{"formula": "Ta2O5", "sg": "Cmmm", "case": "(010) facet, 13.1 Å film", "xc": "HSE06@PBE", "ionization potential [eV]": 6.84}
{"formula": "BiSbTe3", "sg": "R3m", "case": "2D form, 3 layers", "xc": "r²SCAN+D3(BJ)", "remark": "doubtful", "ionization potential [eV]": 5.05}
{"formula": "Ge-I", "case": "(001) facet, 7.1 Å film, hydrogen-capped", "xc": "LDA", "ionization potential [eV]": 4.73}
{"formula": "chalcopyrite CuGaSe2", "sg": "I-42d", "case": "(110) surface, 4.0 Å film", "xc": "PBE", "ionization potential [eV]": 5.32}
{"formula": "low cristobalite (SiO2)", "case": "(001) facet, 10.7 Å film", "expt.": "SiO2 (amorphous): ionisation energy = 9.4 eV", "xc": "PBE", "ionization potential [eV]": 8.10}
{"formula": "Mg2SSe", "sg": "P3m1", "case": "(11-20) facet, 6.2 Å film", "xc": "PW91", "ionization potential [eV]": 6.14}
{"formula": "alpha-TeO2", "case": "(001) facet, 9.3 Å film", "xc": "HSE06@PBE", "ionization potential [eV]": 6.31}
{"formula": "BaPbSn2F8", "sg": "C2/m", "case": "2D form, 2 layers", "xc": "HSE06@PBE", "ionization potential [eV]": 6.71}
{"formula": "BiTeI", "case": "Si substituting for Bi in a sheet, under +0.75% of biaxial strain in its plane, 14.3% Si", "xc": "PBE+D3(BJ)", "remark": "doubtful", "ionization potential [eV]": 5.20}
{"formula": "Ga3P2As", "sg": "Imm2", "case": "(100) facet, 3.9 Å film", "xc": "PBEsol", "ionization potential [eV]": 5.46}
{"formula": "ZrSSe", "sg": "P3m1", "case": "2D form, 5 layers", "xc": "PBE+D3(BJ)", "remark": "doubtful", "ionization potential [eV]": 5.68}
{"formula": "ScGe2SbSe5", "case": "2D form", "xc": "PBE", "remark": "doubtful", "ionization potential [eV]": 6.18}